Calculated properties

Calculations on Ta2Mo2GeSi7 (Imm2, no. 44) with PBE yield a ΔE_f of -0.39 eV/atom. With PBE, we obtain for TiTaRu2 (P4/mmm, no. 123) a ΔE_f of -0.53 eV/atom. With PET-OMat-S (machine-learned potential), we obtain for TiSn3S8 (R-3m, no. 166) a ΔE_f of -0.56 eV/atom. Calculations on Ta6CN2 (P312, no. 149) with BLYP (remark: doubtful: it includes the strain energy of another functional's geometry) yield a ΔE_f of -0.77 eV/atom. With PBE, we obtain for Cs2AgTiF6 (Fm-3m) a ΔE_f of -2.68 eV/atom. Calculations on In3B5As8 (Pm, no. 6) with PBE+D3(BJ) (remark: doubtful: it includes the strain energy of another functional's geometry) yield a ΔE_f of 0.29 eV/atom. With PBE, we obtain for SrYGaO4 (I4mm, no. 107) a ΔE_f of -2.66 eV/atom. With PET-OMat-S (machine-learned potential), we obtain for HfAu3 (R-3m, no. 166) a ΔE_f of -0.37 eV/atom. With PW91, we obtain for RbCuAlN2 (P-4m2, no. 115) (remark: doubtful: it includes the strain energy of another functional's geometry) a ΔE_f of -0.27 eV/atom. With PBE, we obtain for Na2MnZnSb2 (P-4m2) a ΔE_f of -0.28 eV/atom. Calculations on AlB5N4P2 (P3m1, no. 156) with r2SCAN (remark: doubtful: it includes the strain energy of another functional's geometry) yield a ΔE_f of -0.15 eV/atom. With PBE, we obtain for Cu2Al3 (P-3m1, no. 164) a ΔE_f of -0.16 eV/atom. With PET-OMat-S (machine-learned potential), we obtain for In4Al2P3Sb3 (P3m1, no. 156) a ΔE_f of -0.17 eV/atom. Calculations on AuO2 (Cmcm) with MACE-MPA-0 (machine-learned potential) (remark: doubtful: it includes the strain energy of another functional's geometry) yield a ΔE_f of 0.14 eV/atom. With PBE, we obtain for Cd2SSe (Cm, no. 8) (Cm site ordering, fraction of unlike pairs = 44%) a ΔE_f of -0.62 eV/atom. With TPSS, we obtain for CaOsS3 (Pm-3m, no. 221) (remark: doubtful: it includes the strain energy of another functional's geometry) a ΔE_f of -0.35 eV/atom. Calculations on CePd2Si2 (I4/mmm, no. 139) with SevenNet-0 (machine-learned potential) yield a ΔE_f of -0.92 eV/atom. Calculations on Ge2Sb2Te5 (R3m, no. 160) with r2SCAN+rVV10 (remark: doubtful: it includes the strain energy of another functional's geometry) yield a ΔE_f of -0.08 eV/atom. As measured, Ge2Sb2Te5 (layered tetradymite-like, P-3m1) has a formation enthalpy of -0.1107 eV/atom (298 K, silver-saturated, extrapolated from 455-505 K, EMF of galvanic cells). With PBEsol, we obtain for Zn2GaAl3O8 (R-3m) a ΔE_f of -2.52 eV/atom. With PET-MAD-S 1.6 (machine-learned potential), we obtain for Zr3Mo3C2N4 (P-3m1, no. 164) a ΔE_f of -0.55 eV/atom. With PBEsol, we obtain for Pt3Zn3TlSn (Amm2, no. 38) (remark: doubtful: it includes the strain energy of another functional's geometry) a ΔE_f of -0.17 eV/atom. Calculations on Hf4TiCN4 (R3m, no. 160) with MACE-MPA-0 (machine-learned potential) yield a ΔE_f of -1.66 eV/atom. Calculations on Hf2VSe6 (P-3m1, no. 164) with PBEsol (remark: doubtful: it includes the strain energy of another functional's geometry) yield a ΔE_f of -1.07 eV/atom. Calculations on YGa2N3 (P3m1) with PBE yield a ΔE_f of -0.61 eV/atom.